DFT results

## diamond cubic Si, platinum-oxygen pair (Pt_Si–O_i), charge -1, spin 1/2, about Cs symmetry, nucleus: Si with 4 Si at 2.36 to 2.37 Å, 5.92 Å from the atom with the most spin, mean of 2 alike
DD-PBE0 on HSE06 geometries results
remark: sensitive to the k-mesh; rough, as it's sensitive to the k-mesh; the isotropic part lacks core polarization
²⁹Si Fermi contact term: -33.9 MHz
²⁹Si anisotropic hyperfine parameter b (with A∥ = a + 2b): -4.11 MHz